Simulation summary

crystal  space group  case  method  remark  computed band gap [eV]
rhombohedral scandium carbide Sc3C(11-20) surface  R-3m  8.2 Å thick film  HSE06  -  0.00
Yb2GdIn3  P-3m1  -  HSE03  -  0.00
trigonal palladium platinum germanide PdPtGe(11-20) surface  P3m1  6.1 Å thick film  HSE06  -  0.00
La-Rh compound La2Rh  -  (11-20)-oriented film, slab thickness of about 8 Å  HSE06  -  0.00
tetragonal Mn-Co-Zn compound MnCoZn2  I4/mmm  -  PBEsol+DMFT  -  0.00
tetragonal indium aluminum nitride In2AlN3  I-4m2  -  HSE12  -  1.93
CaMgGe  Pnma  (001) surface, 8.3 Å film  PBEsol  doubtful: the gap is so narrow that the bands may be crossed or inverted  0.03
tetragonal Ag-Cu compound Ag5Cu3(100) surface  I4mm  3.9 Å thick film  r2SCAN  -  0.00